Crystal, Case, Method, Mean in-plane Young's modulus of the sheet [N/m]
InGaCl6, sheet, hybrid DFT (HSE06), 24.31